Calculated properties

Cu2O(100) representing native copper oxide (bridging OH density 5.6 nm⁻²) versus methyl-functionalized a-SiO2 representing SiOCH (Si-CH3 density 2.8 nm⁻², OH density 1.4 nm⁻²), initial uptake of bis(ethylcyclopentadienyl)ruthenium after the inhibitor acetylacetone (enol) (100 Pa; a full layer wherever it stays), precursor partial pressure 10 Pa | transition-state theory on rev-vdW-DF2//r2SCAN+rVV10 (no better than guessing on published processes) (remark: this method missed its lab check on sticking probabilities; first steps on ideal surfaces, not a film's selectivity; one patch of a glass that a learned potential made; the slab may have a lower form; this approach missed its lab check on selectivity; uptake on SiOCH may be too high; uptake on oxidised Cu may be too low) | log₁₀ of the uptake selectivity ratio, oxidized Cu over SiOCH, at 250 °C: -14.0 | log₁₀ of the uptake selectivity ratio, oxidized Cu over SiOCH, at 350 °C: -11.8